Computed values

Task: estimate the r2SCAN+D3(BJ)-ATM result for Al2Zr5Ge3 (R-3m).
Answer: enthalpy of formation -0.5 eV atom⁻¹

Task: estimate the r2SCAN result for InGa5AsSb5 (P3m1) (on the lattice of InAl5AsSb5).
Answer: mean nearest-neighbor separation 2.636 Å and average distance from the Ga site to its 4 nearest neighbors 2.662 Å